DFT results

According to HSEsol, the (101) surface of tetragonal NbV$_4$Mn$_5$ (space group P4/mmm, #123) (film thickness 5.6 Å) has a work function of 4.0 eV.